Computed values

| Compound | Symmetry | System | Theory | Median optical excitation energy [eV] |
|---|---|---|---|---|
| Cs3Rb3TeSe5 | P31m, #157 | m/n superlattice, m = 2, n = 2 | HSE06 hybrid DFT | 6.917 |
| La4Se3S3 | Pm, #6 | m/n superlattice, m = 1, n = 1 | HSE06 hybrid DFT | 5.632 |
| ZrCuSiAs-type LaZnAsO | P4/nmm | - | DFT (PBEsol) | 3.802 |
| Zn2C | Fm-3m, #225 | - | HSE06 hybrid DFT | 5.318 |
| delafossite cuprous aluminate | R-3m, #166 | - | DFT (PBEsol) | 4.480 |
| Si (silicon) | P4_32_12, #96 | - | DFT-LDA | 2.716 |
| K2ScInO4 | P-3m1, #164 | m/n superlattice, m = 1, n = 1 | HSE06 hybrid DFT | 10.45 |
| LaKF4 | P4/mmm, #123 | - | r2SCAN meta-GGA | 13.19 |
| cubic perovskite STO | - | - | DD-r2SCANH | 8.228 |
| SrCaTi2O6 | P4/mmm | 2 + 2 superlattice | HSE06 hybrid DFT | 8.497 |
| ScGaInAlN4 | Pm, #6 | m/n superlattice, m = 1, n = 1 | LAK | 6.969 |
| CaBi2O4 | C2/m, #12 | - | DFT (PBEsol) | 6.074 |
| Zn2Cd2S2SeTe | C2 | 1 + 1 superlattice | DD-RSH-CAM | 6.409 |
| PbSeS | P2/m, #10 | m/n superlattice, m = 1, n = 1 | DFT (PBEsol) | 2.583 |
| AlSb | P42/mnm | - | r2SCAN+D4 | 3.949 |
| Mg2ZnAs2 | P3m1, #156 | - | HSE06 hybrid DFT | 4.444 |
| Cu2AlGaS4 | P222_1, #17 | m/n superlattice, m = 2, n = 2 | HSE06 hybrid DFT | 7.453 |
| InAl2NP2 | P3m1, #156 | - | HSE06 hybrid DFT | 5.768 |
| antifluorite dimagnesium carbide | - | - | DFT-LDA | 4.410 |
| CuScS2 | I-42d | - | DFT (PBEsol) | 3.511 |
| AlGaS2Te | Imm2, #44 | m/n superlattice, m = 1, n = 1 | DFT-LDA | 5.109 |
| ZnSiO3 (zinc metasilicate) | R3c, #161 | - | r2SCANh | 13.83 |
| Ca2ZnCdP2 | P2/m, #10 | m/n superlattice, m = 2, n = 2 | HSE06 hybrid DFT | 4.174 |
| Ga2Te3 (digallium tritelluride) | I4_1md, #109 | - | HSE06 hybrid DFT | 5.127 |
| YS2 (yttrium disulfide) | Immm, #71 | - | HSE06 hybrid DFT | 6.566 |
| GaPO4 (gallium orthophosphate) | I-4, #82 | - | r2SCAN meta-GGA | 13.02 |
| CaSb2O4 | C2/m, #12 | - | HSE06+BSE | 5.786 |
| NaLiSc2S4 | P3m1, #156 | m/n superlattice, m = 3, n = 3 | revM11 | 12.73 |
| tetragonal scheelite BVO | - | - | sX-LDA | 6.888 |
| ZnCdC2N4 | R-3m, #166 | m/n superlattice, m = 2, n = 2 | HSE03 | 8.117 |
| BaSrCd2Bi2H2 | P4mm | 1 + 1 superlattice | HSE06 hybrid DFT | 3.371 |
| Tl2Ag2SeS | P2_1/m, #11 | m/n superlattice, m = 2, n = 2 | DFT (PBEsol) | 2.325 |